Calculated properties

According to crystal optics for second-harmonic generation (r2SCAN+rVV10's bands, shifted to HSE06's gap), monoclinic Pb2(CO3)F2 [C2] (wavelength: 1064) has a walk-off angle ρ for the best phase-matched direction at 1064 nm of 4.4 deg, a 1064 nm birefringence of 0.143 and a minimum phase-matchable second-harmonic wavelength λSH of 303 nm.

At the crystal optics for second-harmonic generation (r2SCAN's bands, shifted to HSE06's gap) level, trigonal KTiO(BO3) [P3] (wavelength: 1064) shows a walk-off angle ρ for the best phase-matched direction at 1064 nm of 3.0 deg, a 1064 nm birefringence of 0.100 and a minimum phase-matchable second-harmonic wavelength λSH of 316 nm.

According to crystal optics for second-harmonic generation (r2SCAN's bands, shifted to HSE06's gap), triclinic Ca2BeSi3N6 [P1] (wavelength: 1064) has a walk-off angle ρ for the best phase-matched direction at 1064 nm of 0.5 deg, a 1064 nm birefringence of 0.054 and a minimum phase-matchable second-harmonic wavelength λSH of 450 nm.